First-principles data

Calculations on gaseous LaOBr (name: bromooxolanthanum) with ωB97M-V//ωB97X-D3(BJ) yield a La 6s character of the excess-electron orbital in the relaxed anion of 62 %, a La 5d character of the excess-electron orbital in the relaxed anion of 8 %, an excess-electron MO fraction outside the free atoms' occupied AO shells (optimized anion) of 27 % and an RMS radius of the excess-electron orbital in the relaxed anion of 3.0 Å. With ωB97M-V//ωB97X-D3(BJ), we obtain for gaseous LaH2(NH2) (name: amidodihydridolanthanum) a La 6s character of the excess-electron orbital in the relaxed anion of 35 %, a La 5d character of the excess-electron orbital in the relaxed anion of 28 %, an excess-electron MO fraction outside the free atoms' occupied AO shells (optimized anion) of 33 % and an RMS radius of the excess-electron orbital in the relaxed anion of 3.0 Å.